DFT results

1. Mg2RuSn in F-43m: r2SCAN crystal density 6.42 g/cm^3, energy above the convex hull of competing phases 157 meV per atom, E_coh 3.29 eV/atom, DOS at the Fermi level 0.59 per eV per atom
2. CuInTe2 in I-42d: Boltzmann equation in r2SCAN+rVV10 off-diagonal share of the lattice thermal conductivity at 300 K from r2SCAN Boltzmann transport 1.80 %, anisotropy factor κ_lat(max)/κ_lat(min) at T = 300 K from the BTE with the r2SCAN meta-GGA 1.02, worst-direction phonon thermal conductivity k_ph at 300 K (Boltzmann transport, r2SCAN) 8.04 W m⁻¹ K⁻¹, average frequency-normalised phonon linewidth at 300 K (Boltzmann transport, r2SCAN) 1.42 %, r2SCAN BTE lattice thermal conductivity at 300 K, averaged over x, y and z 8.15 W m⁻¹ K⁻¹; vs experimental value: thermal conductivity = 4.9 W/(m K) (chalcopyrite, 300 K)
3. AgZn2InS4 in I-4: TASK theoretical TASK band gap indirectness (E_dir − E_g) 0.00 eV
4. AcGaO3 in Pm-3m: HSE06 volume 12.2 A^3/atom
5. L21 Co2FeAl: r2SCAN lowest principal plasma energy 5.73 eV, second-largest principal plasma energy ħω_p as a fraction of the largest 1, solar absorptivity of a planar surface 42 %, light transmittance τ_v of a layer of thickness 10 nm under daylight illumination 10 %, −Re(ε)/Im(ε) at a wavelength of 633 nm 0.00, spectral reflectance at 633 nm 60 %
6. Ag2CuAsS4 in Pc, temperature: 300: r2SCAN+rVV10 lattice thermal conductivity along the c axis at 300 K (BTE, r2SCAN) 0.44 W m⁻¹ K⁻¹
7. Pt3AuB in P-62m: r2SCAN volume 14.3 A^3/atom
8. AuSi in Cmcm: r2SCAN+rVV10 theoretical band gap 0.00 eV